Computed values

tetragonal ordered HgS0.25Se0.25Te0.5 (space group P-42m) by PBEsol (remark: without LO-TO splitting) => ω_max(Γ) 225 cm⁻¹